Relaxed structures from a DFT study of Pd on Al's site in GaAlSb2 (P-4m2)

They can include metastable forms and reference structures, such as a clean host or a free molecule. Learned potentials proposed many of the starting structures, and made any amorphous part.

A periodic cell (Al11Ga12PdSb24, charge -1, atomic moments summing to 1.2 μB), relaxed in r2SCAN+rVV10:
48
Lattice="-4.3383 -8.6766 -6.1288 4.3383 -8.6766 6.1288 -8.6766 4.3383 6.1288" pbc="T T T"
Al -6.579 -6.498 -3.088
Sb -2.154 -8.596 -1.607
Sb -2.163 -4.43 -1.607
Sb -2.179 -13.013 -1.525
Sb -6.506 -8.664 -1.538
Sb -6.512 -4.335 -1.522
Ga -0.029 -17.302 0.037
Ga -0.027 -13.069 0.041
Ga -8.664 -8.671 0.005
Ga -4.296 -8.675 -0.048
Ga -0.036 -8.688 -0.037
Ga -4.293 -4.35 -0.045
Ga -0.034 -4.332 -0.046
Ga -8.657 -4.29 0.056
Sb -0.022 -10.862 1.512
Sb -4.349 -10.841 1.51
Sb -8.653 -6.503 1.535
Sb -4.338 -6.516 1.506
Sb -0.005 -6.508 1.493
Sb -4.272 -2.171 1.494
Sb 0.032 -2.16 1.502
Sb -0.029 -15.187 1.622
Sb -8.637 -2.17 1.641
Al -2.167 -6.506 3.047
Al 2.152 -6.504 3.046
Pd -10.846 -2.173 2.972
Al -6.419 -2.171 3.046
Al 2.132 -10.864 3.073
Al -6.5 -10.841 3.09
Al -2.184 -10.846 3.064
Al -10.83 -6.489 3.064
Al -6.488 -6.522 3.09
Al -2.126 -2.156 3.052
Sb -2.187 -8.671 4.6
Sb 2.155 -8.672 4.602
Sb -6.497 -4.334 4.606
Sb -2.179 -4.333 4.587
Sb -6.494 -0.007 4.607
Sb -6.508 -12.995 4.654
Sb -6.505 -8.688 4.654
Ga -0.016 -8.668 6.125
Ga -4.338 -4.344 6.14
Ga -0.018 -4.338 6.122
Ga -4.326 -8.719 6.193
Sb -4.362 -6.509 7.675
Sb -0.072 -6.501 7.654
Sb -4.33 -2.169 7.662
Al -2.209 -6.489 9.235

A periodic cell (Al11Ga12PdSb24, charge +1), relaxed in r2SCAN+rVV10:
48
Lattice="-4.3383 -8.6766 -6.1288 4.3383 -8.6766 6.1288 -8.6766 4.3383 6.1288" pbc="T T T"
Ga -4.341 -8.625 -6.073
Al -6.669 -6.483 -3.042
Sb -2.163 -8.611 -1.663
Sb -2.185 -4.434 -1.663
Sb -6.518 -8.681 -1.557
Sb -2.165 -13.019 -1.497
Sb -6.555 -4.298 -1.496
Ga -4.315 -8.654 -0.084
Ga -4.319 -4.385 -0.076
Ga -8.648 -8.709 0.01
Ga -0.003 -13.036 0.055
Ga -8.692 -4.304 0.094
Sb -4.347 -10.824 1.481
Sb -0.051 -10.825 1.508
Sb -8.624 -6.533 1.533
Sb -4.339 -6.527 1.5
Sb -0.025 -6.517 1.505
Sb -4.235 -2.19 1.455
Sb 0.024 -2.191 1.464
Sb -0.092 -15.165 1.712
Sb -8.57 -2.167 1.719
Pd -10.836 -2.177 2.912
Al 2.125 -10.808 3.032
Al -10.822 -6.537 2.997
Al -2.112 -2.178 3.031
Al -6.487 -10.822 3.079
Al -2.21 -10.819 3.063
Al -6.477 -6.532 3.1
Al -2.186 -6.513 3.058
Al -6.324 -2.196 3.068
Sb -2.205 -8.675 4.636
Sb 2.157 -8.649 4.649
Sb -6.471 -4.352 4.62
Sb -2.169 -4.337 4.583
Sb -6.465 -0.017 4.609
Sb -6.502 -12.967 4.67
Sb -6.495 -8.696 4.68
Ga -8.705 -4.313 6.045
Ga -8.7 -0.049 6.027
Ga -0.027 -8.661 6.133
Ga -4.312 -4.339 6.138
Ga -0.018 -4.33 6.114
Ga -4.342 -8.697 6.229
Sb -4.351 -6.49 7.696
Sb -0.104 -6.489 7.655
Sb -4.325 -2.185 7.68
Al -6.524 -2.163 9.162
Al -2.213 -6.482 9.262

A periodic cell (Al11Ga12PdSb24, charge +1, atomic moments summing to 1.1 μB), relaxed in r2SCAN+rVV10:
48
Lattice="-4.3383 -8.6766 -6.1288 4.3383 -8.6766 6.1288 -8.6766 4.3383 6.1288" pbc="T T T"
Al -6.477 -6.506 -3.069
Pd -2.153 -6.501 -3.028
Sb -2.168 -12.998 -1.513
Sb -6.507 -8.666 -1.523
Sb -2.175 -8.626 -1.521
Sb -2.181 -4.391 -1.506
Sb -6.51 -4.33 -1.519
Ga -4.34 -8.676 0
Ga -0.009 -8.674 -0.008
Ga -8.686 -4.338 -0.009
Ga -4.347 -4.338 0.003
Sb -4.332 -10.855 1.521
Sb -0.004 -10.864 1.525
Sb -8.678 -6.505 1.514
Sb -4.348 -6.509 1.531
Sb -0.001 -6.511 1.536
Sb -4.357 -2.158 1.533
Sb -0.022 -2.152 1.523
Sb 0.084 -15.181 1.57
Sb -8.75 -2.169 1.55
Al -10.849 -6.478 3.031
Al -6.506 -10.84 3.055
Al -2.17 -10.841 3.066
Al -6.517 -6.499 3.066
Al -2.176 -6.5 3.065
Al -6.545 -2.175 3.065
Al -2.184 -2.163 3.071
Sb -6.502 -13.015 4.593
Sb -6.505 -8.676 4.598
Sb -2.169 -8.676 4.607
Sb 2.175 -8.687 4.62
Sb -6.514 -4.339 4.613
Sb -2.175 -4.335 4.604
Sb -6.513 0.006 4.6
Ga -8.658 -13.01 6.12
Ga -8.662 -8.68 6.12
Ga -4.344 -8.679 6.118
Ga 0.002 -8.682 6.125
Ga -4.341 -4.335 6.126
Ga -0.004 -4.335 6.119
Ga -8.675 -0.008 6.121
Ga -4.344 -0.006 6.115
Sb -4.327 -6.516 7.649
Sb 0.023 -6.508 7.644
Sb -4.338 -2.168 7.65
Al -6.499 -6.538 9.17
Al -2.153 -6.512 9.181
Al -6.504 -2.164 9.18

A periodic cell (Al11Ga12PdSb24, charge -3), relaxed in r2SCAN+rVV10:
48
Lattice="-4.3383 -8.6766 -6.1288 4.3383 -8.6766 6.1288 -8.6766 4.3383 6.1288" pbc="T T T"
Al -6.465 -6.511 -3.143
Al -2.183 -10.802 -2.997
Sb -2.213 -13.024 -1.558
Sb -2.177 -8.59 -1.594
Sb -2.161 -4.42 -1.599
Sb -6.495 -8.644 -1.516
Sb -6.46 -4.372 -1.544
Ga -0.063 -17.29 0.012
Ga -0.064 -13.112 0.013
Ga -4.27 -8.716 -0.02
Ga -0.09 -8.731 -0.028
Ga -8.687 -8.643 -0.008
Ga -8.619 -4.273 0.013
Ga -4.253 -4.301 -0.026
Ga -0.085 -4.26 -0.012
Sb -0.006 -6.496 1.444
Sb -4.369 -10.871 1.548
Sb -0.005 -10.902 1.504
Sb -8.7 -6.48 1.533
Sb -4.341 -6.506 1.494
Sb -4.33 -2.141 1.54
Sb 0.019 -2.118 1.543
Sb 0.09 -15.204 1.562
Sb -8.754 -2.168 1.572
Al -2.154 -6.495 3.019
Al 2.123 -6.502 3.027
Pd -10.845 -2.17 3.043
Al -6.544 -2.137 3.012
Al -6.532 -10.865 3.099
Al -2.161 -10.877 3.057
Al 2.12 -10.891 3.114
Al -6.506 -6.512 3.057
Al -2.156 -2.129 3.072
Sb -6.519 -13.029 4.641
Sb -6.528 -8.676 4.615
Sb -2.169 -8.665 4.553
Sb 2.139 -8.671 4.551
Sb -6.554 -4.318 4.578
Sb -2.199 -4.332 4.59
Sb -6.545 0.01 4.609
Ga -4.316 -8.747 6.138
Ga -0.01 -8.669 6.111
Ga -4.389 -4.359 6.122
Ga -0.029 -4.353 6.132
Sb -4.394 -6.533 7.648
Sb -4.348 -2.167 7.639
Sb -0.04 -6.518 7.663
Al -2.221 -6.495 9.198

A periodic cell (Al11Ga12PdSb24, charge -2, atomic moments summing to 0.6 μB), relaxed in r2SCAN+rVV10:
48
Lattice="-4.3383 -8.6766 -6.1288 4.3383 -8.6766 6.1288 -8.6766 4.3383 6.1288" pbc="T T T"
Al -6.486 -6.516 -3.133
Al -2.16 -10.743 -3.03
Sb -2.194 -12.981 -1.56
Sb -6.493 -8.65 -1.516
Sb -2.167 -8.54 -1.523
Sb -2.16 -4.472 -1.531
Sb -6.47 -4.369 -1.544
Ga -0.036 -17.304 0.012
Ga -0.048 -13.086 0.006
Ga -8.675 -8.65 0
Ga -4.296 -8.702 0.009
Ga -0.042 -8.699 0.009
Ga -8.619 -4.281 0.01
Ga -4.289 -4.322 -0.005
Ga -0.039 -4.291 0.003
Sb -4.354 -10.874 1.546
Sb 0.004 -10.894 1.507
Sb -8.669 -6.477 1.533
Sb -4.348 -6.507 1.526
Sb 0.016 -6.492 1.502
Sb -4.315 -2.145 1.532
Sb 0.022 -2.124 1.538
Sb 0.054 -15.193 1.559
Sb -8.716 -2.166 1.569
Al -2.157 -6.495 3.039
Pd -10.845 -2.172 3.029
Al -6.517 -2.147 3.019
Al -6.514 -10.862 3.099
Al -2.154 -10.872 3.058
Al 2.146 -10.946 3.088
Al -6.503 -6.51 3.09
Al 2.156 -6.503 3.058
Al -2.15 -2.139 3.075
Sb -6.504 -13.029 4.639
Sb -6.516 -8.685 4.626
Sb -2.162 -8.671 4.563
Sb 2.167 -8.71 4.563
Sb -6.532 -4.313 4.6
Sb -2.188 -4.332 4.599
Sb -6.521 0.004 4.61
Ga -4.306 -8.736 6.134
Ga 0.003 -8.675 6.106
Ga -4.368 -4.344 6.138
Ga -0.013 -4.347 6.123
Sb -4.366 -6.534 7.648
Sb -0.032 -6.517 7.651
Sb -4.335 -2.161 7.655
Al -2.2 -6.501 9.201

A periodic cell (Al11Ga12PdSb24, atomic moments summing to 0.6 μB), relaxed in r2SCAN+rVV10:
48
Lattice="-4.3383 -8.6766 -6.1288 4.3383 -8.6766 6.1288 -8.6766 4.3383 6.1288" pbc="T T T"
Al -6.588 -6.501 -3.092
Sb -2.154 -8.555 -1.559
Sb -2.169 -4.469 -1.57
Sb -2.185 -12.987 -1.533
Sb -6.509 -8.663 -1.538
Sb -6.524 -4.335 -1.521
Ga -0.019 -17.305 0.023
Ga -0.033 -13.057 0.017
Ga -8.663 -8.677 0.003
Ga -4.319 -8.668 -0.031
Ga -4.323 -4.364 -0.038
Ga -8.667 -4.294 0.049
Sb -0.028 -10.866 1.504
Sb -4.342 -10.846 1.509
Sb -8.648 -6.5 1.534
Sb -4.35 -6.516 1.526
Sb -0.001 -6.511 1.522
Sb -4.267 -2.17 1.488
Sb 0.017 -2.156 1.494
Sb -0.034 -15.172 1.627
Sb -8.64 -2.159 1.65
Al 2.14 -10.898 3.038
Al -10.833 -6.45 3.034
Pd -10.85 -2.175 2.977
Al -6.412 -2.178 3.041
Al -6.496 -10.836 3.08
Al -2.182 -10.844 3.061
Al -6.496 -6.521 3.102
Al -2.175 -6.505 3.055
Al -2.13 -2.163 3.055
Sb -6.505 -12.991 4.649
Sb -2.182 -8.677 4.602
Sb 2.164 -8.695 4.602
Sb -6.491 -4.332 4.612
Sb -2.177 -4.335 4.593
Sb -6.487 -0.007 4.604
Sb -6.509 -8.694 4.655
Ga -0.008 -8.672 6.113
Ga -8.687 -4.335 6.102
Ga -4.334 -4.337 6.139
Ga -0.015 -4.336 6.117
Ga -8.688 -0.017 6.086
Ga -4.327 -8.712 6.173
Sb -0.07 -6.504 7.647
Sb -4.351 -6.513 7.668
Sb -4.328 -2.168 7.668
Al -2.204 -6.492 9.229
Al -6.515 -2.164 9.177

A periodic cell (Al11Ga12PdSb24, atomic moments summing to 1.7 μB), relaxed in r2SCAN+rVV10:
48
Lattice="-4.3383 -8.6766 -6.1288 4.3383 -8.6766 6.1288 -8.6766 4.3383 6.1288" pbc="T T T"
Al -6.471 -6.502 -3.065
Pd -2.154 -6.504 -3.014
Sb -2.18 -8.671 -1.559
Sb -2.179 -4.347 -1.551
Sb -2.167 -13.023 -1.513
Sb -6.503 -8.669 -1.527
Sb -6.51 -4.331 -1.515
Ga -4.326 -8.686 -0.007
Ga -0.03 -8.689 -0.02
Ga -8.688 -4.33 0.013
Ga -4.327 -4.33 -0.009
Ga -0.022 -4.325 -0.018
Sb -4.337 -10.856 1.524
Sb -0.001 -10.859 1.528
Sb -8.679 -6.511 1.519
Sb -4.335 -6.509 1.51
Sb -0.005 -6.508 1.505
Sb -4.357 -2.162 1.53
Sb -0.011 -2.155 1.524
Sb 0.09 -15.183 1.569
Sb -8.749 -2.169 1.554
Al -6.508 -10.842 3.068
Al -2.17 -10.844 3.07
Al -10.849 -6.518 3.055
Al -6.505 -6.501 3.056
Al -2.168 -6.502 3.056
Al -6.543 -2.171 3.069
Al -2.179 -2.161 3.068
Sb -6.506 -13.016 4.6
Sb -6.502 -8.669 4.598
Sb -2.172 -8.672 4.604
Sb 2.172 -8.667 4.618
Sb -6.516 -4.341 4.607
Sb -2.174 -4.336 4.597
Sb -6.516 0.003 4.604
Ga -8.664 -12.998 6.137
Ga -8.663 -8.69 6.137
Ga -4.343 -8.687 6.138
Ga -0.003 -8.678 6.131
Ga -4.34 -4.337 6.128
Ga -0.006 -4.341 6.126
Ga -4.338 0 6.118
Sb -4.336 -2.167 7.649
Sb -4.33 -6.509 7.65
Sb 0.018 -6.508 7.651
Al -6.503 -6.498 9.19
Al -2.157 -6.509 9.193
Al -6.515 -2.167 9.176

A periodic cell (Al11Ga12PdSb24, atomic moments summing to 0.6 μB), relaxed in r2SCAN+rVV10:
48
Lattice="-4.3383 -8.6766 -6.1288 4.3383 -8.6766 6.1288 -8.6766 4.3383 6.1288" pbc="T T T"
Al -2.186 -10.733 -3.075
Al -6.518 -6.495 -3.111
Pd -2.285 -6.505 -3.063
Sb -2.231 -12.962 -1.562
Sb -6.512 -8.647 -1.533
Sb -2.122 -8.542 -1.482
Sb -2.146 -4.463 -1.482
Sb -6.536 -4.341 -1.514
Ga -0.083 -13.032 -0.039
Ga -4.331 -8.659 -0.009
Ga -8.714 -4.313 0.021
Ga -4.345 -4.347 -0.008
Ga -0.011 -4.324 0.038
Ga -0.005 -8.689 0.053
Sb 0.003 -15.166 1.499
Sb -0.033 -10.898 1.527
Sb -4.353 -10.846 1.513
Sb -8.691 -6.496 1.531
Sb -4.372 -6.506 1.544
Sb -4.364 -2.162 1.529
Sb -0.025 -2.111 1.529
Sb -0.014 -6.507 1.557
Sb -8.787 -2.177 1.625
Al -2.195 -10.851 3.072
Al 2.139 -10.949 3.052
Al -6.521 -10.837 3.064
Al -6.534 -6.502 3.093
Al -2.2 -6.502 3.079
Al 2.148 -6.502 3.064
Al -6.55 -2.17 3.065
Al -2.191 -2.151 3.072
Sb -6.541 -13.007 4.611
Sb -6.546 -8.684 4.621
Sb -2.22 -8.684 4.615
Sb 2.115 -8.722 4.576
Sb -6.532 -4.331 4.629
Sb -2.208 -4.329 4.607
Sb -6.526 0.005 4.621
Ga -0.039 -8.681 6.121
Ga 4.269 -8.644 6.096
Ga -4.367 -4.334 6.144
Ga -0.038 -4.335 6.121
Ga -4.345 0.01 6.122
Ga -4.385 -8.715 6.159
Sb -0.039 -6.508 7.647
Sb -4.369 -6.522 7.658
Sb -4.357 -2.16 7.659
Al -2.2 -6.507 9.2

A periodic cell (Al23Ga24PdSb48, atomic moments summing to 0.6 μB), relaxed in r2SCAN+rVV10:
96
Lattice="8.6766 0 -12.2576 4.3383 13.0149 -6.1288 8.6766 4.3383 12.2576" pbc="T T T"
Al 10.839 6.488 -15.289
Al 10.866 10.84 -15.321
Sb 10.845 8.673 -13.771
Sb 10.849 13.027 -13.802
Ga 13.084 13.103 -12.38
Ga 8.674 8.688 -12.254
Ga 13.018 8.667 -12.255
Ga 8.69 0.062 -12.201
Sb 13.059 10.891 -10.817
Sb 17.357 15.192 -10.764
Sb 8.656 6.52 -10.74
Sb 12.991 6.486 -10.715
Sb 8.677 10.858 -10.729
Sb 8.717 2.217 -10.647
Al 10.887 10.863 -9.252
Pd 10.879 2.182 -9.2
Al 10.811 6.518 -9.184
Al 6.51 10.853 -9.171
Al 15.189 10.854 -9.222
Al 15.191 15.176 -9.22
Sb 10.757 4.301 -7.723
Sb 10.86 8.698 -7.681
Sb 15.182 8.683 -7.674
Sb 10.894 13.007 -7.697
Sb 15.206 13.014 -7.667
Sb 6.476 4.345 -7.646
Sb 6.506 8.673 -7.644
Sb 6.51 13.018 -7.626
Ga 12.932 4.32 -6.201
Ga 8.724 12.982 -6.17
Ga 4.344 0.009 -6.126
Ga 8.654 4.39 -6.15
Ga 4.337 8.683 -6.115
Ga 8.69 8.665 -6.144
Ga 13.018 8.675 -6.146
Ga 13.039 13.011 -6.147
Ga 17.366 13.008 -6.124
Sb 4.332 2.178 -4.6
Sb 8.694 2.2 -4.649
Sb 4.324 6.514 -4.584
Sb 8.654 6.51 -4.591
Sb 13.001 6.493 -4.643
Sb 8.71 10.823 -4.633
Sb 13.028 10.847 -4.62
Sb 17.358 10.841 -4.595
Sb 4.355 10.863 -4.603
Sb 13.04 15.181 -4.619
Sb 17.368 15.184 -4.604
Al 2.161 2.157 -3.052
Al 6.521 2.17 -3.087
Al 10.846 6.496 -3.084
Al 15.162 6.493 -3.081
Al 6.542 10.808 -3.089
Al 10.863 10.837 -3.075
Al 15.184 10.843 -3.063
Al 10.878 15.158 -3.064
Al 15.202 15.183 -3.06
Al 6.484 6.473 -3.031
Sb 6.621 13.04 -1.653
Sb 2.144 4.313 -1.487
Sb 6.465 4.291 -1.477
Sb 10.844 4.328 -1.542
Sb 15.196 4.346 -1.513
Sb 6.51 8.651 -1.513
Sb 10.842 8.666 -1.538
Sb 15.157 8.667 -1.536
Sb 10.891 12.999 -1.515
Sb 15.192 13.016 -1.522
Ga 8.674 4.332 -0.011
Ga 13.016 4.332 -0.01
Ga 8.684 8.664 -0.003
Ga 12.998 8.673 -0.009
Ga 17.308 8.672 0.015
Ga 8.706 13.015 -0.026
Ga 13.038 13.014 0.02
Ga 4.266 4.257 0.1
Sb 8.668 6.499 1.523
Sb 12.989 6.508 1.512
Sb 8.687 10.844 1.506
Sb 13.013 10.842 1.523
Sb 13.02 15.187 1.539
Sb 4.32 2.017 1.6
Al 6.497 6.493 3.064
Al 10.831 6.501 3.071
Al 15.159 6.527 3.05
Al 10.847 10.847 3.062
Al 15.171 10.846 3.066
Al 10.84 15.191 3.064
Sb 6.482 4.319 4.6
Sb 10.841 4.336 4.615
Sb 10.834 8.679 4.605
Sb 10.851 13.017 4.604
Ga 8.661 4.331 6.133
Ga 8.667 8.677 6.125
Ga 12.993 8.688 6.143
Sb 8.668 6.509 7.652

A periodic cell (Al23Ga24PdSb48, charge -1, atomic moments summing to 1.2 μB), relaxed in r2SCAN+rVV10:
96
Lattice="8.6766 0 -12.2576 4.3383 13.0149 -6.1288 8.6766 4.3383 12.2576" pbc="T T T"
Al 10.841 6.489 -15.284
Al 10.866 10.851 -15.311
Sb 15.219 13.114 -13.86
Sb 10.842 8.678 -13.767
Sb 10.849 13.028 -13.782
Ga 13.069 13.027 -12.315
Ga 8.666 0.066 -12.204
Ga 8.671 8.677 -12.241
Ga 13.018 8.664 -12.249
Sb 13.026 10.854 -10.757
Sb 17.359 15.178 -10.755
Sb 8.663 6.499 -10.737
Sb 12.998 6.486 -10.733
Sb 8.667 10.851 -10.719
Sb 8.63 2.203 -10.641
Pd 10.842 2.16 -9.309
Al 6.503 6.504 -9.182
Al 10.829 6.465 -9.187
Al 10.86 10.84 -9.207
Al 15.19 10.837 -9.205
Al 6.503 10.869 -9.158
Al 15.187 15.177 -9.218
Sb 10.81 4.228 -7.738
Sb 10.844 8.663 -7.665
Sb 15.186 8.671 -7.654
Sb 10.861 13.009 -7.666
Sb 15.202 13.009 -7.666
Sb 6.492 4.333 -7.642
Sb 6.505 8.679 -7.641
Sb 6.51 13.034 -7.603
Ga 8.699 4.337 -6.159
Ga 12.959 4.308 -6.195
Ga 4.346 0.002 -6.122
Ga 4.336 4.34 -6.112
Ga 4.339 8.686 -6.107
Ga 8.682 8.678 -6.125
Ga 13.011 8.669 -6.138
Ga 13.032 13.015 -6.148
Ga 17.362 13.008 -6.124
Ga 8.711 13.053 -6.105
Sb 4.334 2.168 -4.59
Sb 8.678 2.165 -4.629
Sb 4.326 6.509 -4.585
Sb 8.672 6.502 -4.613
Sb 13.008 6.482 -4.641
Sb 13.014 10.847 -4.621
Sb 17.358 10.841 -4.591
Sb 4.352 10.869 -4.598
Sb 8.683 10.855 -4.615
Sb 13.082 15.181 -4.623
Sb 17.384 15.184 -4.608
Al 6.523 2.169 -3.071
Al 6.509 6.506 -3.059
Al 10.85 6.507 -3.085
Al 15.163 6.498 -3.075
Al 6.523 10.882 -3.056
Al 10.848 10.857 -3.07
Al 15.174 10.852 -3.069
Al 10.923 15.172 -3.087
Al 15.224 15.187 -3.062
Al 2.167 2.171 -3.037
Sb 2.158 4.323 -1.473
Sb 6.5 4.332 -1.517
Sb 10.852 4.334 -1.547
Sb 15.187 4.342 -1.516
Sb 6.505 8.688 -1.528
Sb 10.835 8.677 -1.541
Sb 15.16 8.676 -1.543
Sb 10.863 13.018 -1.517
Sb 15.185 13.018 -1.519
Ga 8.687 4.334 -0.017
Ga 13.01 4.338 -0.009
Ga 17.306 8.642 0.021
Ga 8.673 8.67 -0.005
Ga 12.997 8.671 -0.012
Ga 8.657 13.008 -0.031
Ga 13.02 13.01 0.013
Ga 4.341 4.27 0.055
Sb 8.649 6.499 1.518
Sb 12.95 6.506 1.515
Sb 8.686 10.841 1.514
Sb 13.014 10.835 1.527
Sb 13.02 15.184 1.538
Sb 4.381 2.133 1.621
Al 15.109 6.516 3.049
Al 6.486 6.493 3.068
Al 10.804 6.505 3.069
Al 10.847 10.842 3.07
Al 10.838 15.191 3.065
Sb 6.506 4.318 4.601
Sb 10.844 4.337 4.616
Sb 10.843 8.674 4.616
Sb 10.852 13.018 4.609
Ga 8.668 4.337 6.138
Ga 8.674 8.672 6.14
Sb 8.676 6.505 7.667

A periodic cell (Al23Ga24PdSb48, charge -2, atomic moments summing to 0.6 μB), relaxed in r2SCAN+rVV10:
96
Lattice="8.6766 0 -12.2576 4.3383 13.0149 -6.1288 8.6766 4.3383 12.2576" pbc="T T T"
Al 10.875 10.852 -15.318
Sb 15.226 13.142 -13.87
Sb 10.849 8.672 -13.778
Sb 10.869 13.037 -13.798
Ga 13.09 13.029 -12.32
Ga 8.682 8.654 -12.241
Ga 13.016 8.652 -12.24
Sb 13.026 10.849 -10.762
Sb 17.346 15.18 -10.77
Sb 8.715 2.157 -10.695
Sb 8.687 6.473 -10.731
Sb 12.984 6.467 -10.729
Sb 8.678 10.846 -10.74
Pd 10.842 2.211 -9.246
Al 6.519 6.499 -9.188
Al 10.868 10.833 -9.217
Al 15.183 10.837 -9.2
Al 6.511 10.861 -9.183
Al 10.835 6.436 -9.14
Sb 10.821 4.23 -7.662
Sb 6.529 4.322 -7.661
Sb 10.843 8.666 -7.667
Sb 15.176 8.67 -7.652
Sb 10.868 13.001 -7.694
Sb 15.197 13.016 -7.663
Sb 6.513 8.677 -7.65
Sb 6.506 13.017 -7.63
Ga 4.362 0.003 -6.144
Ga 4.363 4.331 -6.138
Ga 8.713 4.386 -6.131
Ga 12.946 4.368 -6.142
Ga 4.349 8.686 -6.11
Ga 8.686 8.685 -6.119
Ga 13 8.681 -6.129
Ga 13.021 13.031 -6.15
Ga 17.364 13.012 -6.13
Ga 8.718 13.054 -6.143
Sb 4.344 2.166 -4.603
Sb 8.681 2.178 -4.642
Sb 4.338 6.499 -4.601
Sb 8.657 6.532 -4.579
Sb 13.016 6.525 -4.593
Sb 17.359 10.841 -4.599
Sb 4.354 10.876 -4.618
Sb 8.671 10.866 -4.627
Sb 13.003 10.865 -4.621
Sb 13.048 15.187 -4.605
Sb 17.382 15.186 -4.608
Al 2.173 2.163 -3.051
Al 6.533 2.169 -3.081
Al 10.845 2.167 -3.094
Al 10.841 6.526 -3.062
Al 15.174 6.518 -3.057
Al 6.516 10.907 -3.052
Al 10.831 10.866 -3.072
Al 15.168 10.854 -3.079
Al 10.844 15.173 -3.109
Al 15.212 15.183 -3.068
Al 2.174 6.482 -3.041
Al 6.5 6.515 -3.04
Sb 15.163 4.322 -1.554
Sb 2.158 4.319 -1.49
Sb 6.491 4.33 -1.521
Sb 10.839 4.336 -1.541
Sb 6.494 8.703 -1.526
Sb 10.826 8.695 -1.521
Sb 15.164 8.696 -1.535
Sb 10.845 13.026 -1.518
Sb 15.192 13.014 -1.519
Ga 8.671 4.331 -0.013
Ga 13.007 4.341 -0.015
Ga 17.313 4.401 0.001
Ga 17.31 8.613 0.019
Ga 8.658 8.677 0.008
Ga 12.998 8.674 -0.007
Ga 8.634 12.997 -0.027
Ga 13.011 13.008 -0.004
Ga 4.333 4.242 0.053
Sb 8.646 6.498 1.523
Sb 12.975 6.506 1.52
Sb 8.688 10.842 1.535
Sb 13.023 10.84 1.528
Sb 13.017 15.18 1.523
Sb 4.298 2.096 1.588
Al 15.189 6.512 2.999
Al 10.82 15.173 3.037
Al 6.475 6.488 3.067
Al 10.815 6.502 3.06
Al 10.854 10.837 3.074
Sb 6.471 4.315 4.602
Sb 10.844 4.335 4.61
Sb 10.851 8.668 4.615
Sb 10.859 13.016 4.607
Ga 8.648 4.332 6.114
Ga 8.672 8.668 6.133
Sb 8.674 6.497 7.658

A periodic cell (Al23Ga24PdSb48, atomic moments summing to 0.6 μB), relaxed in r2SCAN+rVV10:
96
Lattice="8.6766 0 -12.2576 4.3383 13.0149 -6.1288 8.6766 4.3383 12.2576" pbc="T T T"
Al 10.84 6.511 -15.316
Al 10.862 10.86 -15.33
Sb 10.849 8.688 -13.786
Sb 10.865 13.042 -13.808
Ga 13.09 13.078 -12.36
Ga 8.702 0.078 -12.206
Ga 13.009 8.666 -12.248
Sb 8.657 6.53 -10.757
Sb 13.051 10.882 -10.794
Sb 8.746 2.254 -10.679
Sb 12.983 6.479 -10.722
Sb 8.681 10.872 -10.744
Sb 17.358 15.188 -10.75
Pd 10.856 2.177 -9.16
Al 10.801 6.501 -9.192
Al 15.183 10.84 -9.199
Al 6.511 10.866 -9.194
Al 10.873 10.86 -9.239
Al 15.185 15.177 -9.215
Sb 10.75 4.3 -7.699
Sb 6.483 4.355 -7.655
Sb 6.51 8.688 -7.663
Sb 10.846 8.684 -7.684
Sb 15.166 8.663 -7.665
Sb 10.883 13.006 -7.685
Sb 15.201 13.014 -7.663
Sb 6.51 13.025 -7.641
Ga 12.933 4.317 -6.184
Ga 8.711 12.985 -6.161
Ga 4.354 0.023 -6.142
Ga 8.643 4.389 -6.129
Ga 4.346 8.718 -6.128
Ga 8.679 8.667 -6.141
Ga 12.995 8.663 -6.143
Ga 13.034 13.009 -6.142
Ga 17.367 13.016 -6.131
Sb 4.334 2.187 -4.61
Sb 8.686 2.189 -4.643
Sb 4.329 6.538 -4.604
Sb 8.641 6.518 -4.577
Sb 12.989 6.488 -4.631
Sb 8.698 10.826 -4.625
Sb 13.02 10.84 -4.622
Sb 17.352 10.847 -4.61
Sb 4.361 10.885 -4.602
Sb 13.003 15.174 -4.611
Sb 17.356 15.187 -4.607
Al 6.513 2.164 -3.083
Al 10.833 6.49 -3.071
Al 15.158 6.495 -3.082
Al 6.537 10.818 -3.073
Al 10.856 10.835 -3.071
Al 15.181 10.85 -3.076
Al 10.829 15.151 -3.062
Al 15.18 15.187 -3.07
Al 6.469 6.484 -3.027
Sb 6.635 13.027 -1.612
Sb 2.141 4.332 -1.52
Sb 6.453 4.294 -1.484
Sb 10.835 4.322 -1.529
Sb 15.199 4.354 -1.507
Sb 6.499 8.655 -1.506
Sb 10.831 8.665 -1.534
Sb 15.143 8.675 -1.549
Sb 10.872 12.994 -1.512
Sb 15.188 13.019 -1.532
Ga 8.655 4.323 -0.01
Ga 13.014 4.337 -0.006
Ga 8.673 8.659 0.003
Ga 12.991 8.674 -0.011
Ga 17.301 8.697 -0.02
Ga 8.711 12.99 0.019
Ga 13.034 13.012 0.006
Ga 17.356 13.044 -0.012
Ga 4.256 4.259 0.075
Sb 8.667 6.491 1.523
Sb 13.005 6.512 1.514
Sb 8.687 10.82 1.538
Sb 13.006 10.843 1.516
Sb 13.017 15.188 1.521
Sb 4.272 2.027 1.59
Al 15.191 6.541 3.04
Al 6.49 6.484 3.059
Al 10.841 6.505 3.066
Al 10.855 10.846 3.077
Al 15.173 10.856 3.053
Al 10.849 15.201 3.064
Sb 6.472 4.316 4.601
Sb 10.841 4.339 4.607
Sb 10.835 8.675 4.61
Sb 10.855 13.028 4.601
Ga 8.657 4.334 6.121
Ga 8.659 8.674 6.122
Ga 13 8.702 6.141
Sb 8.66 6.508 7.646
Al 10.836 6.503 9.19
